Simulation summary

ZrSn2Se6 (R-3), biaxially strained by -3.6% in the (0001) plane | r2SCAN+D3(BJ) | perpendicular strain ε⊥ along the (0001) normal 2.448 %
ZnHg2Pb2S5 (I-4m2) | GGA-PBEsol | volume per atom 27 A^3/atom
Mg3PBr3 (Pm), on the lattice of Mg3PCl3 | GGA-PBEsol | static dielectric constant κ 7
yavapaiite-type SrGeP2O8 (C2/m), under uniaxial strain of +1% in the [010] direction | r²SCAN | lowest optical-branch frequency at the BZ center (negative for an imaginary mode) 55.78 cm⁻¹ | relative permittivity εr (electronic contribution, averaged over directions) 2.810 | orientationally averaged refractive index in the long-wavelength limit 1.676
Ba4N2HI (R-3m) | r²SCAN | electron effective mass 0.75 m₀
TiTa2Si2C5 (P3m1), biaxially strained by -3% in the (11-20) plane | GGA-PBEsol | volume per atom 12 A^3/atom
In4SnSb (P4/mmm) | r2SCAN+SOC | formation energy from the elements 0.1 eV per atom
V2TaC (Cmcm) | LAK | electronic DOS in a window of about ±0.2 eV centered on the Fermi energy 0.357 states/eV per atom